In experiments on GeTe (R3m) at ambient pressure, the optical gap is 0.8 eV (crystalline, approximate absorption edge, probably Burstein-shifted above the true gap).
Q: What does PBE0 give for α-GeTe (R3m) (at 1 GPa)?
A: The theoretical band gap is 1.31 eV.

Task: estimate the EAM (force field) result for TiMo7 (P4/mmm) (-1% biaxial strain in the (001) plane).
Answer: lowest optical phonon at the zone centre (negative if imaginary) 154.9 cm⁻¹

Q: What does DFT-PBEsol give for In3AlNSb3 (Amm2)?
A: The lowest optical phonon at the zone centre (negative if imaginary) is 33.36 cm⁻¹.

Q: What does HISS give for NiAs-type TiSe (P63/mmc) (+2% biaxial strain in the (11-20) plane) (remark: without LO-TO splitting)?
A: The highest zone-center phonon frequency is 281 cm⁻¹.

Task: estimate the SCAN result for InAl2BN4 (P-42m) (at 5 GPa).
Answer: theoretical smallest direct gap 2.615 eV

Q: What does DFT-r2SCAN give for Zr3IrRhNiAl3 (P-6)?
A: The density of states within about 0.2 eV of the Fermi level is 0.439 states/eV per atom.

Task: estimate the DFT-HSE06 result for Mg8Ir2MnCu (P422) (remark: not the ground state).
Answer: formation energy -0.23 eV per atom

Task: estimate the DFT-HSE06 result for Ta2RhCo (P4/mmm).
Answer: elastic constant C33 405.8 GPa, elastic constant C44 95.01 GPa, Poisson's ratio (Hill average) 0.374, longitudinal speed of sound in a polycrystal 4.808 km/s, transverse speed of sound in a polycrystal 2.157 km/s and elastic Debye temperature 296.2 K

Task: estimate the DFT-PBEsol result for SnGe4SSe4 (R3m) (-1% uniaxial strain along [0001]) (remark: doubtful: it relaxed to a cell whose proportions differ from the given one's by over 8%).
Answer: energy relative to the unstrained cell 0.304 meV/atom and uniaxial stress, positive in tension -0.449 GPa

Task: estimate the MACE-MPA-0 (machine-learned potential) result for Ba2VO4 (I4/mmm) (+3% biaxial strain in the (100) plane, other dimensions held).
Answer: energy relative to the unstrained cell 16.22 meV/atom and mean in-plane stress, positive in tension 4.934 GPa

Task: estimate the SevenNet-0+D3(BJ) (machine-learned potential) result for Li2H4O2BrI (Pmm2) (-0.5% uniaxial strain along [001]).
Answer: volume 13.5 Å³ per atom

Q: What does HSEsol give for MgLaCu2P2 (P-3m1)?
A: The bulk modulus is 95 GPa.

Task: estimate the HSE06+D3 result for Ca2In2S5 (P-3m1) (+0.8% biaxial strain in the (0001) plane).
Answer: lattice constant a 4.048 Å, lattice constant c 16.16 Å, density 3.404 g/cm³, mean distance to the nearest neighbour 2.549 Å, shortest distance from In to its first shell of neighbours 2.362 Å and longest distance from In to its first shell of neighbours 2.547 Å

Task: estimate the optB88-vdW result for Hf3ZrN4 (P4/mmm).
Answer: density of states within about 0.2 eV of the Fermi level 0.307 states/eV per atom

Q: What does DFT-PBEsol give for ordered In0.2Ga0.8N (I-4m2) (remark: doubtful)?
A: The mean electronic relative permittivity is 6.758 and the long-wavelength refractive index (mean over directions) is 2.599.

Task: estimate the DFT (LDA) result for L10-ordered IrMn.
Answer: density of states within about 0.4 eV of the Fermi level 1.085 states/eV per atom and largest spin moment on one atom 2.224 μB

Q: What does MACE-MPA-0+D3(BJ) (machine-learned potential) give for LiSc2BiO6 (R3)?
A: The volume is 12.3 Å³ per atom.

Task: estimate the DFT (LDA) result for PbO (Pnma) (remark: without LO-TO splitting).
Answer: highest zone-center phonon frequency 510 cm⁻¹

Q: What does HISS give for Li3Tl (Fm-3m)?
A: The lowest optical phonon at the zone centre (negative if imaginary) is 184.1 cm⁻¹.

Q: What does rVV10 give for WTiS2Se2 (R3m)?
A: The shear modulus (Hill average) is 25.78 GPa, the Young's modulus (Hill average) is 65.80 GPa, the elastic constant C11 is 160.1 GPa, the elastic constant C12 is 48.69 GPa, the elastic constant C13 is 14.44 GPa and the elastic constant C33 is 49.34 GPa.

Q: What does DFT-PBEsol give for CaTiNi2 (P4/mmm)?
A: The elastic Debye temperature is 364.2 K.

Q: What does DFT (LDA) give for Ti3VC2Sb2 (P3m1) (remark: doubtful: it includes the strain energy of another functional's geometry)?
A: The formation energy is -0.69 eV per atom.

Q: What does DFT (LDA) give for LaIn2BiTe4 (P2/m) (+2.4% biaxial strain in the (001) plane) (remark: without LO-TO splitting)?
A: The highest zone-center phonon frequency is 133 cm⁻¹.

Task: estimate the PET-OMAD-S+D3(BJ) (machine-learned potential) result for KBeSb (P63/mmc).
Answer: formation energy -0.22 eV per atom